First-principles data

isolated slab with 8 metal-atom layers built from bulk P21/c HfO$_{2}$ in the (110) orientation, 5 H$_{2}$O adsorbed on each surface per 38 Å² cell by r2SCAN+rVV10 (remark: not checked against measurements; some molecules are loosely bound and turn easily; sensitive to the arrangement of H; the k-mesh can miss a band edge) -> IP (average of both sides) 6.74 eV, electron affinity averaged over both surfaces 1.96 eV, theoretical band gap (counting any surface states) 4.8 eV
free-standing ZrO$_{2}$ slab (parent phase: polar orthorhombic Pca21, orientation: (001), cation layers: 6), polar axis ∥ c, bare, relaxed in-plane cell, as-cut areas, +/− faces defined by as-cut P by r2SCAN+rVV10 (remark: not checked against measurements; the film left that phase as it relaxed, and what it became depends on the search; the k-mesh can miss a band edge) -> ionization potential of the positively poled surface 8.27 eV, IE of the P⁻ face 8.26 eV, electron affinity (positive polarization face) 3.66 eV, electron affinity χ of the negatively poled surface 3.65 eV, theoretical band gap (counting any surface states) 4.6 eV
free-standing Hf$_{0.5}$Zr$_{0.5}$O$_{2}$ slab (parent phase: polar orthorhombic Pca21, orientation: (100), cation layers: 6), polarization along the c axis, alternating Hf/Zr layers, coverage of 2 HCl per 26 Å² on each surface by one-shot HSE06 on r2SCAN+rVV10 orbitals and geometries (remark: not checked against measurements; sensitive to the arrangement of H; the k-mesh can miss a band edge) -> ionization potential of the positively poled surface 8.40 eV, IE of the P⁻ face 8.63 eV, electron affinity (positive polarization face) 3.73 eV, electron affinity χ of the negatively poled surface 3.97 eV, theoretical band gap (counting any surface states) 4.7 eV